Simulation summary

BaAgBiTe3 (P21/m), (010) surface, 6.8 Å film by PET-OMat-S+D3(BJ) (machine-learned potential) -> surface energy 0.60 J/m²
Au1 Fe2 Pd6 (Fmmm), (010) slab, 11.4 Å slab by hybrid DFT (HSE06) (remark: doubtful: it includes the strain energy of another functional's geometry) -> surface energy 1.30 J/m²
Co4 Sb2 Sc1 (P42/mnm), (100) slab, 10.9 Å slab by hybrid DFT (HSE06) (remark: doubtful: it includes the strain energy of another functional's geometry) -> surface energy 0.87 J/m²
HfNbCSn (P-3m1), (11-20) surface, 8.2 Å film by DFT (r2SCAN) -> surface energy 2.11 J/m²
Al1 Ir1 Lu1 (P-62m), (10-10) slab, 17.9 Å slab by vdW-DF-C09 (remark: doubtful: it includes the strain energy of another functional's geometry) -> surface energy 2.08 J/m²
Fr4RbBr5 (Immm), (010) surface, 7.3 Å film by DFT (r2SCAN) -> surface energy 0.09 J/m²
Al1 Co2 Cu2 (I4/mmm), (101) slab, 8.2 Å slab by DFT-LDA (remark: doubtful: it includes the strain energy of another functional's geometry) -> surface energy 2.74 J/m²
Cs1 H1 (P63/mmc), (10-10) slab, 11.2 Å slab by DFT-LDA -> surface energy 0.25 J/m²
Ge1 Ir1 La1 (P213), (001) slab, 9.7 Å slab by PET-MAD-S 1.6 (machine-learned potential) -> surface energy 1.24 J/m²
Co1 Mo1 Nb2 (P4/mmm), (110) slab, 8.9 Å slab by SCAN+rVV10 (remark: doubtful: it includes the strain energy of another functional's geometry) -> surface energy 2.85 J/m²
Cd2 Mg1 S1 Se2 (Immm), (100) slab, 7.8 Å slab by TPSS (remark: doubtful: it includes the strain energy of another functional's geometry) -> surface energy 0.55 J/m²
Bi1 In1 Se3 (Pnma), (100) slab, 4.9 Å slab by WC (remark: doubtful: it includes the strain energy of another functional's geometry) -> surface energy 0.22 J/m²